Simulation summary

RPBE//rev-vdW-DF2 predicts that conversion of surface-bound cyclo[C(CHCH2)CHCHCHCHCH] to cyclo[C(CHCH)CHCHCHCHCH] by O adatoms, with OH* as co-product, on Mo(110) (remark: not checked against measurements) has an energy of reaction with all species adsorbed separately of 0.89 eV.

r2SCAN+rVV10 predicts that the reaction Ru(dmbd)(CO)3 → C9H9O3Ru* + H* (by C-H scission; Ru(dmbd)(CO)3 = tricarbonyl(2,3-dimethylbutadiene)ruthenium) at a full inhibitor layer of 3-hexyne (bound by hexyne → C6H9* + ½ H2; 3.2 per nm²), less one molecule per cell, on pristine Ru(0001) (surface cell area 1.57 nm²) (remark: not checked against measurements; a product has no bond to the surface, and might desorb) has an energy of the adsorbed products relative to the separated reactants of 0.60 eV.